Computed values

CaPdF5 [C2/c] was studied in HSE06 hybrid DFT, where its cell volume per atom equals 15.4 A^3/atom.